First-principles data

## Be3Hg2Si5As10 [I-4]
r2SCAN+rVV10 results
G-modulus: 50 GPa
Young's modulus E: 123 GPa

## rhombohedral nickel gallium antimonide (Ni2Ga3Sb) [R3m, #160]
r2SCAN results
G-modulus: 42 GPa
Young's modulus E: 113 GPa

## rhombohedral Sc4NbC4I [R-3m, #166]
r2SCAN results
G-modulus: 93 GPa
Young's modulus E: 228 GPa

## monoclinic Zn3BeAlAsS4 [P21, #4]
r2SCAN results
G-modulus: 41 GPa
Young's modulus E: 105 GPa